{"formula": "rhombohedral CsRb2Ag3As2", "sg": "R-3m", "case": "under biaxial strain of -1.5% in the (0001) plane", "xc": "DFT-r2SCAN", "average electron effective mass [m0]": 0.30}
{"formula": "orthorhombic Ca2MnO3", "sg": "Immm", "xc": "r2SCAN+rVV10", "remark": "doubtful", "average electron effective mass [m0]": 1.04}
{"formula": "monoclinic ZnSc2SnN4", "sg": "Pm", "xc": "DFT-PBEsol", "average electron effective mass [m0]": 0.18}
{"formula": "monoclinic Ga2Si2O7", "sg": "C2/m", "xc": "DFT-PBEsol", "average electron effective mass [m0]": 0.37}